Relaxed structures from a DFT study of Bi on Ge's site next to a vacancy of Ge in Ge (Fd-3m)

They can include metastable forms and reference structures, such as a clean host or a free molecule. Learned potentials proposed many of the starting structures, and made any amorphous part.

A periodic cell (BiGe254, charge -1, net moment 2 μB), relaxed in r2SCAN:
255
Lattice="-11.352 11.352 11.352 11.352 -11.352 11.352 11.352 11.352 -11.352" pbc="T T T"
Ge 8.516 8.513 -8.515
Ge 7.094 7.098 -7.093
Ge 12.771 7.094 -7.095
Ge 9.931 9.934 -7.092
Ge 7.092 12.767 -7.071
Ge 8.515 5.676 -5.675
Ge 14.188 5.676 -5.673
Ge 5.674 8.507 -5.665
Ge 11.353 8.513 -5.674
Ge 8.525 11.356 -5.662
Ge 7.098 4.257 -4.253
Ge 9.936 7.092 -4.253
Ge 7.096 9.933 -4.254
Ge 7.076 15.599 -4.276
Ge 12.774 4.254 -4.25
Ge 4.257 7.09 -4.248
Ge 2.838 2.837 -2.838
Ge 8.521 2.839 -2.83
Ge 14.189 2.838 -2.821
Ge 5.677 5.672 -2.831
Ge 11.355 5.672 -2.828
Ge 8.516 8.512 -2.834
Ge 14.19 8.506 -2.83
Ge 5.673 11.357 -2.844
Ge 8.506 14.191 -2.846
Ge 5.671 17.023 -2.849
Ge 1.417 1.419 -1.418
Ge 12.745 1.418 -1.415
Ge 18.449 1.42 -1.42
Ge 9.951 4.248 -1.399
Ge 4.257 4.253 -1.415
Ge 15.611 4.279 -1.415
Ge 7.098 7.092 -1.414
Ge 12.78 7.075 -1.401
Ge 4.259 9.934 -1.422
Ge 9.937 9.928 -1.413
Ge 7.095 12.769 -1.422
Ge 4.252 15.604 -1.428
Ge 2.839 -0.001 -0.001
Ge 8.518 0.005 0.003
Ge 19.865 0.001 0.002
Ge -0.003 2.839 0.002
Ge 5.68 2.837 0.002
Ge 17.051 2.863 -0.023
Ge 14.162 5.627 0.049
Ge 2.838 5.678 -0.001
Ge 8.523 5.672 0.004
Ge 0.006 8.522 -0.002
Ge 5.677 8.515 0
Ge 11.356 8.502 0.004
Ge 2.839 11.356 -0.005
Ge 8.514 11.351 0
Ge 5.673 14.189 -0.005
Ge 2.839 17.027 -0.005
Ge 0.001 19.865 -0.002
Ge 11.398 2.866 0.052
Ge 1.418 -1.418 1.419
Ge 7.097 -1.418 1.417
Ge 12.745 -1.414 1.42
Ge 18.446 -1.418 1.421
Ge -1.424 1.423 1.424
Ge 4.259 1.419 1.418
Ge 9.953 1.416 1.418
Ge 1.417 4.259 1.419
Ge 7.103 4.253 1.423
Ge -1.411 7.105 1.418
Ge 4.259 7.095 1.42
Ge 9.947 7.079 1.428
Ge 15.61 7.072 1.416
Ge 1.424 9.939 1.418
Ge 7.098 9.931 1.421
Ge 12.775 9.923 1.424
Ge -1.419 12.773 1.417
Ge 4.258 12.771 1.417
Ge 1.42 15.608 1.416
Ge 7.09 15.605 1.418
Ge -1.417 18.445 1.418
Ge 12.908 4.118 1.589
Bi 15.246 1.785 1.783
Ge 2.838 -2.837 2.837
Ge 8.521 -2.83 2.838
Ge 14.189 -2.821 2.838
Ge -0.002 0.001 2.839
Ge 5.68 0.004 2.837
Ge 2.839 2.838 2.837
Ge 8.533 2.839 2.838
Ge 19.849 2.837 2.838
Ge 11.388 5.637 2.816
Ge -0.003 5.676 2.839
Ge 5.68 5.675 2.837
Ge 2.839 8.515 2.838
Ge 8.521 8.508 2.836
Ge 14.189 8.492 2.839
Ge 11.353 11.347 2.837
Ge -0.002 11.352 2.837
Ge 5.676 11.352 2.837
Ge 2.838 14.19 2.837
Ge 0.002 17.026 2.836
Ge 11.395 0.049 2.869
Ge 17.048 -0.021 2.866
Ge 16.98 5.627 2.863
Ge 12.904 1.587 4.121
Ge 15.443 4.118 4.116
Ge 7.098 -4.252 4.256
Ge 12.773 -4.249 4.254
Ge 4.258 -1.414 4.252
Ge 9.949 -1.401 4.251
Ge 15.609 -1.414 4.281
Ge 1.418 1.42 4.259
Ge 7.103 1.424 4.253
Ge -1.427 4.253 4.254
Ge 4.259 4.256 4.256
Ge 9.95 4.261 4.263
Ge 1.419 7.095 4.257
Ge 7.098 7.095 4.258
Ge 12.765 7.076 4.261
Ge -1.424 9.93 4.256
Ge 4.256 9.935 4.258
Ge 9.933 9.93 4.259
Ge 1.417 12.772 4.258
Ge 7.093 12.772 4.259
Ge -1.419 15.609 4.256
Ge 4.256 15.611 4.259
Ge 14.159 0.05 5.63
Ge 11.387 2.814 5.639
Ge 16.978 2.864 5.628
Ge 14.21 5.635 5.636
Ge 8.514 -5.675 5.676
Ge 14.188 -5.673 5.676
Ge 5.677 -2.83 5.67
Ge 11.354 -2.829 5.673
Ge 2.839 0 5.678
Ge 8.522 0.004 5.673
Ge -0.002 2.84 5.676
Ge 5.681 2.838 5.675
Ge -2.848 5.672 5.672
Ge 2.84 5.675 5.675
Ge 8.518 5.673 5.672
Ge -0.002 8.513 5.675
Ge 5.677 8.514 5.675
Ge 11.356 8.509 5.672
Ge -2.847 11.35 5.67
Ge 2.837 11.354 5.678
Ge 8.514 11.351 5.675
Ge -5.676 14.19 5.678
Ge -0.001 14.192 5.678
Ge 5.674 14.191 5.679
Ge 7.093 -7.092 7.098
Ge 12.771 -7.095 7.094
Ge 9.935 -4.254 7.093
Ge 4.258 -4.247 7.088
Ge 1.421 -1.423 7.1
Ge 7.098 -1.414 7.092
Ge 12.777 -1.401 7.077
Ge -1.411 1.419 7.106
Ge 4.259 1.421 7.095
Ge 9.946 1.428 7.081
Ge 15.61 1.416 7.073
Ge 1.419 4.257 7.095
Ge 7.098 4.26 7.095
Ge 12.765 4.26 7.076
Ge -1.423 7.092 7.092
Ge 4.258 7.095 7.094
Ge 9.933 7.095 7.094
Ge 15.599 7.077 7.078
Ge -4.263 9.928 7.09
Ge 1.416 9.935 7.097
Ge 7.093 9.935 7.097
Ge 12.769 9.93 7.095
Ge -1.43 12.771 7.087
Ge 4.252 12.776 7.101
Ge 5.672 -5.664 8.506
Ge 11.352 -5.675 8.513
Ge 8.515 -2.834 8.513
Ge 14.19 -2.829 8.506
Ge 0.006 -0.002 8.522
Ge 5.677 0 8.514
Ge 11.355 0.004 8.504
Ge 2.839 2.839 8.515
Ge 8.52 2.837 8.508
Ge 14.19 2.838 8.494
Ge -0.001 5.676 8.513
Ge 5.677 5.676 8.514
Ge 11.356 5.672 8.508
Ge -2.842 8.512 8.512
Ge 2.839 8.515 8.513
Ge 8.515 8.513 8.513
Ge 14.192 8.506 8.506
Ge -5.677 11.35 8.513
Ge -0.014 11.356 8.505
Ge 5.674 11.354 8.515
Ge 9.93 -7.092 9.935
Ge 7.095 -4.254 9.933
Ge 12.772 -4.252 9.929
Ge 4.259 -1.422 9.934
Ge 9.936 -1.414 9.93
Ge 1.424 1.419 9.939
Ge 7.098 1.421 9.93
Ge 12.775 1.424 9.924
Ge -1.424 4.257 9.929
Ge 4.257 4.259 9.935
Ge 9.933 4.259 9.929
Ge -4.263 7.091 9.928
Ge 1.417 7.099 9.934
Ge 7.093 7.097 9.934
Ge 12.77 7.095 9.929
Ge -7.097 9.93 9.929
Ge -1.423 9.933 9.932
Ge 4.255 9.936 9.937
Ge 9.931 9.934 9.934
Ge -4.255 12.769 9.932
Ge 11.353 2.837 11.347
Ge -2.846 5.672 11.35
Ge 2.807 11.334 11.334
Ge 8.523 -5.663 11.356
Ge 5.671 -2.844 11.356
Ge 2.838 -0.005 11.356
Ge 8.514 0 11.351
Ge -0.002 2.838 11.351
Ge 5.677 2.838 11.351
Ge 2.837 5.679 11.353
Ge 8.514 5.675 11.35
Ge -5.677 8.514 11.35
Ge -0.012 8.507 11.354
Ge 5.674 8.515 11.354
Ge 7.092 -7.073 12.767
Ge 7.094 -1.422 12.769
Ge -1.418 1.417 12.772
Ge 4.258 1.417 12.77
Ge 1.417 4.259 12.771
Ge 7.093 4.259 12.771
Ge -7.096 7.094 12.769
Ge -1.428 7.089 12.771
Ge 4.252 7.102 12.776
Ge 8.506 -2.846 14.19
Ge 5.672 -0.005 14.189
Ge -2.839 2.837 14.19
Ge 2.839 2.838 14.189
Ge 8.513 2.838 14.189
Ge -5.675 5.678 14.189
Ge -0.001 5.679 14.191
Ge 5.675 5.679 14.191
Ge 7.077 -4.277 15.6
Ge 4.252 -1.429 15.604
Ge 1.421 1.417 15.607
Ge 7.089 1.419 15.604
Ge -1.419 4.257 15.609
Ge 4.257 4.259 15.61
Ge 5.671 -2.85 17.023
Ge 2.838 -0.005 17.026
Ge 0.003 2.837 17.025
Ge -1.416 1.419 18.444
Ge 4.255 1.417 18.446
Ge 0.001 -0.001 19.865
Ge -2.835 2.838 19.863

A periodic cell (BiGe254, charge -1), relaxed in r2SCAN:
255
Lattice="-11.352 11.352 11.352 11.352 -11.352 11.352 11.352 11.352 -11.352" pbc="T T T"
Ge 12.767 9.926 -9.926
Ge 8.524 8.549 -8.466
Ge 14.192 8.509 -8.51
Ge 11.358 11.341 -8.491
Ge 8.5 14.198 -8.494
Ge 7.101 7.104 -7.082
Ge 12.772 7.091 -7.091
Ge 9.933 9.996 -7
Ge 7.148 12.774 -7.009
Ge 8.52 5.68 -5.667
Ge 5.684 8.523 -5.666
Ge 11.38 8.522 -5.662
Ge 5.677 14.218 -5.667
Ge 8.613 11.467 -5.462
Ge 7.092 4.258 -4.259
Ge 12.77 4.259 -4.257
Ge 4.259 7.098 -4.253
Ge 9.935 7.111 -4.253
Ge 4.27 12.773 -4.254
Ge 7.111 9.951 -4.237
Ge 7.095 15.606 -4.209
Ge 11.175 11.45 -3.08
Ge 8.598 14.011 -3.08
Ge 2.833 2.836 -2.835
Ge 8.514 2.838 -2.84
Ge 5.673 5.673 -2.833
Ge 11.352 5.681 -2.84
Ge 2.833 8.51 -2.833
Ge 8.515 8.518 -2.816
Ge 5.675 11.35 -2.816
Ge 2.842 14.19 -2.84
Ge 9.978 9.973 -1.477
Ge 7.133 12.808 -1.475
Ge 1.414 1.419 -1.411
Ge 7.095 1.42 -1.421
Ge 12.777 1.42 -1.412
Ge 18.449 1.416 -1.411
Ge 4.253 4.255 -1.416
Ge 9.933 4.26 -1.422
Ge 15.607 4.254 -1.419
Ge 1.415 7.09 -1.416
Ge 7.095 7.09 -1.418
Ge 12.775 7.098 -1.42
Ge 4.249 9.931 -1.416
Ge 1.421 12.771 -1.422
Ge 4.259 15.612 -1.421
Ge 1.416 18.446 -1.418
Ge 2.833 0.001 0.01
Ge 14.201 -0.001 0.013
Ge 19.872 0.006 0.017
Ge -0.004 2.834 0.014
Ge 5.677 2.837 0
Ge 11.349 2.839 -0.002
Ge 17.024 2.837 0.002
Ge 2.834 5.672 0.008
Ge 8.513 5.674 0.002
Ge 14.188 5.674 -0.001
Ge 5.675 8.513 -0.002
Ge 11.342 8.526 -0.023
Ge 2.834 11.35 0.003
Ge 8.516 11.351 -0.049
Ge 0 14.188 -0.001
Ge 5.688 14.18 -0.024
Ge 2.836 17.026 -0.001
Ge -0.002 19.864 0.003
Ge 12.772 -1.415 1.426
Ge 18.456 -1.409 1.444
Ge 4.26 1.421 1.422
Ge 9.932 1.419 1.418
Ge 15.625 1.422 1.443
Ge 1.416 4.254 1.431
Ge 7.096 4.256 1.42
Ge 12.768 4.257 1.418
Ge 18.438 4.254 1.424
Ge -1.417 7.098 1.422
Ge 4.258 7.096 1.418
Ge 9.936 7.101 1.408
Ge 1.417 9.934 1.421
Ge 7.106 9.944 1.396
Ge 12.766 9.935 1.4
Ge -1.42 12.77 1.419
Ge 4.263 12.774 1.408
Ge 9.929 12.766 1.385
Ge 1.419 15.607 1.418
Ge 7.098 15.602 1.399
Ge -1.416 18.467 1.446
Ge -1.417 1.422 1.45
Ge 14.192 -2.837 2.841
Ge 5.677 -0.004 2.839
Ge 11.35 0.003 2.841
Ge 2.841 2.835 2.848
Ge 8.513 2.836 2.84
Ge 14.185 2.841 2.84
Ge -0.004 5.679 2.846
Ge 5.677 5.677 2.838
Ge 11.348 5.68 2.834
Ge 17.022 5.679 2.841
Ge 2.838 8.515 2.838
Ge 8.513 8.519 2.824
Ge -0.002 11.351 2.84
Ge 5.681 11.351 2.824
Ge -2.835 14.189 2.842
Ge 2.842 14.186 2.833
Ge 0.003 17.026 2.842
Ge 17.057 0.01 2.881
Ge 7.099 7.101 4.25
Ge 4.262 9.937 4.25
Ge 9.933 9.937 4.246
Ge 7.099 12.771 4.246
Ge 4.274 -1.434 4.26
Ge 9.932 -1.426 4.251
Ge 15.616 -1.413 4.269
Ge 1.453 1.394 4.26
Ge 7.095 1.417 4.259
Ge 12.771 1.419 4.261
Ge -1.443 4.289 4.257
Ge 4.264 4.258 4.258
Ge 9.933 4.259 4.255
Ge 15.6 4.26 4.258
Ge 1.419 7.101 4.258
Ge 12.765 7.1 4.253
Ge -1.421 9.933 4.259
Ge 1.42 12.771 4.255
Ge -1.419 15.61 4.261
Ge 4.261 15.605 4.253
Ge 14.19 -5.676 5.673
Ge 5.689 -2.855 5.674
Ge 11.351 -2.843 5.673
Ge 2.843 -0.043 5.68
Ge 8.512 -0.004 5.676
Ge 14.192 0.006 5.685
Ge 5.674 2.833 5.682
Ge 11.35 2.84 5.676
Ge -2.881 5.681 5.676
Ge 2.847 5.684 5.672
Ge 8.513 5.679 5.674
Ge 14.183 5.684 5.674
Ge -0.005 8.511 5.682
Ge 5.683 8.521 5.672
Ge 11.347 8.52 5.671
Ge -2.842 11.351 5.676
Ge 2.84 11.351 5.673
Ge 8.518 11.356 5.67
Ge 0.002 14.189 5.676
Ge 5.681 14.185 5.671
Ge 2.845 17.023 5.675
Bi -0.355 2.483 6.057
Ge 12.77 -7.096 7.094
Ge 4.273 -4.274 7.097
Ge 9.933 -4.262 7.094
Ge 7.095 -1.423 7.096
Ge 12.771 -1.422 7.093
Ge 4.246 1.414 7.091
Ge 9.933 1.421 7.095
Ge 1.456 4.291 7.12
Ge 7.096 4.259 7.094
Ge 12.771 4.257 7.096
Ge -1.425 7.081 7.089
Ge 4.266 7.103 7.092
Ge 9.932 7.098 7.094
Ge -4.262 9.932 7.096
Ge 1.42 9.933 7.094
Ge 7.1 9.939 7.093
Ge -1.418 12.771 7.095
Ge 4.259 12.77 7.094
Ge 1.417 -1.416 7.152
Ge 5.688 -5.69 8.515
Ge 11.349 -5.681 8.517
Ge 2.856 -2.857 8.508
Ge 8.515 -2.841 8.515
Ge 5.67 -0.001 8.511
Ge 11.351 0 8.512
Ge 2.829 2.826 8.53
Ge 8.512 2.843 8.518
Ge -5.695 5.693 8.507
Ge -0.01 5.664 8.527
Ge 5.673 5.675 8.515
Ge 11.35 5.677 8.513
Ge -2.839 8.507 8.51
Ge 2.837 8.51 8.515
Ge 8.514 8.518 8.516
Ge 0.004 11.35 8.518
Ge -5.68 11.353 8.515
Ge 5.679 11.352 8.516
Ge 2.837 14.188 8.512
Ge 8.517 14.184 8.517
Ge 1.345 1.361 9.842
Ge -1.47 4.174 9.837
Ge 9.932 -7.1 9.94
Ge 7.098 -4.263 9.937
Ge 4.255 -1.425 9.931
Ge 9.933 -1.419 9.931
Ge 7.093 1.418 9.931
Ge 4.262 4.25 9.938
Ge 9.934 4.265 9.941
Ge -4.262 7.091 9.929
Ge 1.412 7.098 9.937
Ge 7.096 7.099 9.938
Ge -7.101 9.936 9.937
Ge -1.421 9.931 9.93
Ge 4.26 9.934 9.938
Ge 9.93 9.936 9.942
Ge 2.808 0.006 11.31
Ge 8.513 0.001 11.35
Ge -0.014 2.819 11.29
Ge -2.832 5.64 11.305
Ge 2.833 5.67 11.346
Ge -2.838 11.351 11.349
Ge 8.515 -5.68 11.362
Ge 5.677 -2.839 11.352
Ge 11.35 -2.836 11.351
Ge 5.679 2.837 11.357
Ge 8.513 5.689 11.367
Ge -5.677 8.514 11.351
Ge -0.001 8.516 11.356
Ge 5.68 8.518 11.364
Ge 4.241 1.414 12.75
Ge 1.402 4.24 12.739
Ge -1.423 7.075 12.746
Ge 4.254 -4.256 12.77
Ge 7.095 -1.418 12.769
Ge 7.099 4.259 12.779
Ge -7.094 7.092 12.77
Ge 4.257 7.095 12.773
Ge -4.256 9.933 12.769
Ge 2.83 -2.832 14.181
Ge 8.51 -2.837 14.191
Ge -0.006 0.004 14.17
Ge 5.665 0 14.179
Ge -2.833 2.831 14.17
Ge 2.829 2.836 14.172
Ge -5.67 5.668 14.181
Ge -0.002 5.666 14.171
Ge 5.678 5.679 14.194
Ge -2.837 8.501 14.177
Ge 7.079 -4.24 15.612
Ge 4.245 -1.41 15.604
Ge 1.412 1.419 15.597
Ge 7.089 1.419 15.604
Ge -1.419 4.25 15.597
Ge 4.251 4.255 15.602
Ge -4.248 7.083 15.604
Ge 1.417 7.089 15.602
Ge 5.659 -2.825 17.025
Ge 2.828 0.007 17.023
Ge 0.001 2.839 17.021
Ge 5.671 2.837 17.025
Ge -2.831 5.666 17.023
Ge 4.24 -4.242 18.448
Ge 1.409 -1.411 18.447
Ge -1.417 1.421 18.446
Ge 4.252 1.419 18.446
Ge -4.249 4.247 18.447
Ge 2.825 -2.827 19.867
Ge -0.005 0.003 19.869

A periodic cell (BiGe254, charge -2, net moment 1 μB), relaxed in r2SCAN:
255
Lattice="-11.352 11.352 11.352 11.352 -11.352 11.352 11.352 11.352 -11.352" pbc="T T T"
Ge 12.768 9.933 -9.934
Ge 11.346 11.353 -8.515
Ge 7.093 7.095 -7.09
Ge 12.771 7.094 -7.094
Ge 9.926 9.935 -7.092
Ge 7.077 12.771 -7.076
Ge 8.516 5.675 -5.673
Ge 14.187 5.676 -5.67
Ge 5.668 8.503 -5.665
Ge 11.349 8.514 -5.674
Ge 8.513 11.359 -5.669
Ge 7.091 9.932 -4.256
Ge 7.056 15.594 -4.294
Ge 7.105 4.254 -4.245
Ge 12.776 4.254 -4.242
Ge 4.258 7.085 -4.243
Ge 9.937 7.09 -4.249
Ge 5.663 11.361 -2.856
Ge 8.494 14.192 -2.856
Ge 5.668 17.024 -2.854
Ge 2.838 2.837 -2.836
Ge 8.532 2.841 -2.819
Ge 14.194 2.841 -2.81
Ge 19.864 2.836 -2.837
Ge 5.679 5.669 -2.828
Ge 11.357 5.674 -2.821
Ge 8.514 8.513 -2.836
Ge 1.416 1.42 -1.416
Ge 7.105 1.416 -1.412
Ge 12.751 1.421 -1.401
Ge 18.439 1.432 -1.412
Ge 9.97 4.242 -1.38
Ge 4.26 4.25 -1.411
Ge 15.617 4.291 -1.412
Ge 1.421 7.09 -1.414
Ge 7.102 7.089 -1.412
Ge 12.785 7.091 -1.409
Ge 4.258 9.932 -1.427
Ge 9.936 9.93 -1.414
Ge 7.088 12.767 -1.428
Ge 4.249 15.602 -1.434
Ge 2.839 -0.001 0
Ge 8.533 0.01 0.014
Ge 19.855 0.004 0.004
Ge 5.684 2.837 0.006
Ge 17.032 2.863 -0.006
Ge 2.837 5.671 0.006
Ge 8.53 5.672 0.007
Ge 14.158 5.651 0.038
Ge 0.005 8.521 -0.001
Ge 5.677 8.515 -0.002
Ge 11.355 8.506 0.002
Ge 2.839 11.356 -0.009
Ge 8.51 11.352 -0.004
Ge 5.67 14.189 -0.008
Ge 2.839 17.026 -0.008
Ge 11.429 2.875 0.086
Ge 7.103 -1.419 1.418
Ge 12.733 -1.415 1.43
Ge 18.436 -1.416 1.427
Ge 4.261 1.418 1.419
Ge 9.977 1.409 1.436
Ge 21.273 1.424 1.425
Ge 1.416 4.255 1.424
Ge 7.111 4.25 1.427
Ge -1.411 7.108 1.417
Ge 4.26 7.093 1.42
Ge 9.955 7.078 1.433
Ge 1.425 9.939 1.416
Ge 7.098 9.93 1.421
Ge 12.775 9.925 1.423
Ge -1.415 12.774 1.415
Ge 4.257 12.77 1.415
Ge 9.931 12.769 1.418
Ge 1.42 15.608 1.415
Ge 7.087 15.603 1.416
Ge -1.419 18.445 1.419
Ge 4.256 18.446 1.416
Ge 12.978 4.142 1.61
Bi 15.223 1.795 1.805
Ge 2.838 -2.837 2.837
Ge 8.512 -2.842 2.844
Ge 14.188 -2.821 2.84
Ge 5.685 0.004 2.837
Ge 2.838 2.836 2.838
Ge 8.544 2.837 2.84
Ge 19.838 2.841 2.834
Ge 11.403 5.634 2.811
Ge -0.006 5.676 2.84
Ge 5.684 5.674 2.837
Ge -2.84 8.515 2.839
Ge 2.839 8.514 2.838
Ge 8.523 8.508 2.835
Ge 14.191 8.495 2.836
Ge 11.352 11.348 2.837
Ge 0.002 11.354 2.838
Ge 5.676 11.351 2.837
Ge -2.836 14.19 2.837
Ge 2.837 14.188 2.837
Ge 8.511 14.189 2.838
Ge 0.002 17.026 2.836
Ge 5.67 17.023 2.839
Ge 11.398 0.038 2.912
Ge 17.029 -0.023 2.87
Ge 16.988 5.651 2.865
Ge 12.968 1.595 4.065
Ge 15.422 4.144 4.058
Ge 9.94 -1.417 4.245
Ge 12.771 -4.248 4.256
Ge 4.259 -1.413 4.25
Ge 15.598 -1.415 4.296
Ge 1.416 1.42 4.256
Ge 7.112 1.422 4.253
Ge 9.973 4.249 4.263
Ge -1.434 4.253 4.252
Ge 4.261 4.256 4.255
Ge 1.417 7.094 4.257
Ge 7.104 7.092 4.26
Ge 12.764 7.082 4.262
Ge -1.419 9.935 4.256
Ge 4.257 9.933 4.26
Ge 9.93 9.933 4.26
Ge 1.419 12.771 4.26
Ge 7.091 12.772 4.26
Ge -1.416 15.607 4.259
Ge 4.252 15.607 4.26
Ge 14.116 0.034 5.632
Ge 11.413 2.774 5.615
Ge 16.943 2.871 5.601
Ge 14.212 5.636 5.626
Ge 8.512 -5.678 5.677
Ge 14.188 -5.674 5.676
Ge 5.676 -2.83 5.67
Ge 11.348 -2.834 5.68
Ge 2.838 0.003 5.673
Ge 8.527 -0.002 5.675
Ge -0.007 2.84 5.673
Ge 5.685 2.837 5.671
Ge -2.856 5.673 5.67
Ge 2.84 5.674 5.674
Ge 8.531 5.664 5.665
Ge -0.002 8.514 5.678
Ge 5.68 8.512 5.676
Ge 11.355 8.513 5.672
Ge -2.843 11.352 5.674
Ge 2.838 11.353 5.682
Ge 8.512 11.352 5.678
Ge -5.672 14.19 5.681
Ge 0.003 14.191 5.683
Ge 5.672 14.19 5.682
Ge 7.093 -7.092 7.098
Ge 12.772 -7.095 7.095
Ge 9.934 -4.258 7.093
Ge 4.258 -4.243 7.086
Ge 1.42 -1.416 7.093
Ge 7.099 -1.413 7.09
Ge 12.783 -1.419 7.089
Ge -1.418 1.419 7.101
Ge 4.261 1.422 7.09
Ge 9.955 1.433 7.073
Ge 15.591 1.407 7.053
Ge 12.763 4.248 7.056
Ge 1.416 4.256 7.092
Ge 7.105 4.258 7.092
Ge -1.428 7.09 7.091
Ge 4.257 7.093 7.094
Ge 9.935 7.094 7.092
Ge 15.595 7.078 7.073
Ge -4.262 9.93 7.092
Ge 1.416 9.935 7.102
Ge 7.091 9.936 7.102
Ge 12.767 9.933 7.097
Ge -7.095 12.769 7.097
Ge -1.426 12.771 7.094
Ge 4.25 12.776 7.107
Ge 5.671 -5.662 8.504
Ge 11.35 -5.678 8.516
Ge 2.836 -2.835 8.514
Ge 8.515 -2.836 8.513
Ge 14.184 -2.844 8.517
Ge 0.001 0 8.518
Ge 5.677 0.002 8.511
Ge 11.352 -0.002 8.501
Ge 2.838 2.838 8.512
Ge 8.523 2.83 8.505
Ge 14.188 2.836 8.485
Ge -0.004 5.675 8.511
Ge 5.681 5.673 8.511
Ge 11.362 5.665 8.497
Ge -2.84 8.514 8.514
Ge 2.839 8.513 8.517
Ge 8.515 8.512 8.512
Ge 14.192 8.507 8.505
Ge -5.672 11.353 8.517
Ge -0.007 11.359 8.515
Ge 5.672 11.356 8.523
Ge 9.93 -7.092 9.935
Ge 7.097 -4.251 9.93
Ge 4.26 -1.415 9.929
Ge 9.938 -1.413 9.928
Ge 1.422 1.419 9.935
Ge 7.098 1.423 9.929
Ge 12.774 1.421 9.916
Ge -1.431 4.254 9.923
Ge 4.258 4.258 9.932
Ge 9.935 4.258 9.924
Ge -4.264 7.089 9.925
Ge 1.413 7.095 9.934
Ge 7.093 7.097 9.934
Ge 12.767 7.092 9.925
Ge -7.097 9.93 9.93
Ge -1.42 9.932 9.936
Ge 4.249 9.936 9.944
Ge 9.925 9.936 9.937
Ge -0.006 2.838 11.347
Ge 11.356 2.837 11.343
Ge -2.848 5.669 11.349
Ge 8.517 5.673 11.347
Ge 11.351 8.512 11.348
Ge 11.345 -8.514 11.356
Ge 8.523 -5.662 11.356
Ge 5.675 -2.834 11.352
Ge 2.837 -0.004 11.354
Ge 8.516 0.002 11.35
Ge 5.677 2.836 11.351
Ge 2.838 5.677 11.352
Ge -5.674 8.515 11.351
Ge -0.011 8.504 11.36
Ge 5.673 8.513 11.355
Ge 2.805 11.33 11.35
Ge 7.087 -7.062 12.761
Ge 4.267 -4.266 12.757
Ge 7.098 -1.415 12.767
Ge 4.257 1.418 12.77
Ge 1.416 4.259 12.769
Ge 7.095 4.258 12.77
Ge -1.433 7.086 12.77
Ge 4.249 7.1 12.778
Ge 5.673 -0.003 14.19
Ge 2.838 2.838 14.189
Ge 0 5.678 14.191
Ge 5.675 5.677 14.19
Ge 8.511 8.513 14.188
Ge 7.083 -4.262 15.594
Ge 4.252 -1.427 15.605
Ge 1.42 1.418 15.608
Ge 7.092 1.419 15.606
Ge -1.419 4.257 15.608
Ge 4.258 4.259 15.612
Ge -4.262 7.091 15.607
Ge 5.672 -2.846 17.024
Ge 2.839 -0.003 17.028
Ge 0.001 2.837 17.026
Ge -1.419 1.422 18.446
Ge -0.002 0 19.868
